Simulation summary

Compound, Space group, Case, Method, Theoretical E_g (direct) [eV]
Cd2HgZnTe4, P3m1, "[0001], [11-20] shear strain component = +4.5%", TASK, 1.111